Calculated properties

[r²SCAN] NaCrSe2 in #160, Cl_Se center (site 2 of 2), 1 out of 14: a-axis length = 3.757 Å, cell parameter along the c axis = 20.68 Å, ⟨dNN⟩ (dopant site, 3-fold coordination) = 2.727 Å, volume change per atom = 0.406 %